O vacancy in the vicinity of the a-InGaZn4O7/a-Al2O3 interface, distance to interface 1 = 3.7 Å, in a-InGaZn4O7, nearest neighbors 1 × In, 3 × Zn / TASK (remark: one site in one model; shallow levels aren't counted; a lower structure may be missing) / thermodynamically stable charge state with EF at the valence band maximum of amorphous InGaZn4O7: 2 e / charge state of lowest formation energy at the conduction band minimum of amorphous InGaZn4O7: 0.00 e